Calculated properties

Cd2Zn4S2TeSe3 in C2 | PET-OMat-S (machine-learned potential) | transverse sound velocity v_t of the polycrystalline aggregate: 2.081 km/s | Debye temperature from elastic constants: 244.9 K
CaCu3SiGe3O12 in R-3 | B3LYP | transverse sound velocity v_t of the polycrystalline aggregate: 4.887 km/s | Debye temperature from elastic constants: 765.6 K
ordered MgAs1.75P0.25 in P1 | MACE-MPA-0 (machine-learned potential) | transverse sound velocity v_t of the polycrystalline aggregate: 2.125 km/s | Debye temperature from elastic constants: 237.7 K
Ti2V3Al in Amm2 | PBEsol | transverse sound velocity v_t of the polycrystalline aggregate: 3.061 km/s | Debye temperature from elastic constants: 420.0 K
Ba3Sr3Ir3AlGa2 in Cm | PET-OMat-S (machine-learned potential) | transverse sound velocity v_t of the polycrystalline aggregate: 1.096 km/s | Debye temperature from elastic constants: 112.0 K
Ir4As4Te3Se in R3 | MACE-MPA-0 (machine-learned potential) | transverse sound velocity v_t of the polycrystalline aggregate: 2.742 km/s | Debye temperature from elastic constants: 334.9 K
CsRb3Pd2H8 in P-4 | SevenNet-l3i5 (machine-learned potential) | transverse sound velocity v_t of the polycrystalline aggregate: 1.266 km/s | Debye temperature from elastic constants: 149.3 K
Ca2Al2SiGeO8F2 in C2 | r²SCAN | transverse sound velocity v_t of the polycrystalline aggregate: 4.414 km/s | Debye temperature from elastic constants: 655.7 K
Ga2Mg5Bi in I4/mmm | PET-MAD-S 1.6 (machine-learned potential) | transverse sound velocity v_t of the polycrystalline aggregate: 2.295 km/s | Debye temperature from elastic constants: 274.3 K
Cs3RbIr2Cl2Br10 in Pmm2 | PET-OMat-S (machine-learned potential) | transverse sound velocity v_t of the polycrystalline aggregate: 1.017 km/s | Debye temperature from elastic constants: 102.6 K
TaNbPd12Zn2 in I4/mmm | HSE06 | transverse sound velocity v_t of the polycrystalline aggregate: 2.676 km/s | Debye temperature from elastic constants: 361.4 K
Ta2V3Re6Si in Amm2 | PET-MAD-S 1.6 (machine-learned potential) | transverse sound velocity v_t of the polycrystalline aggregate: 2.446 km/s | Debye temperature from elastic constants: 333.9 K